First-principles data

With r²SCAN, we obtain for Ni2Pd5 (space group I4/mmm) a site moments (Ni) of 0.91 μB.
Calculations on Ba2IrLaO6 (space group C2/m, #12) with r²SCAN yield a site moments (Ir) of 0.87 μB.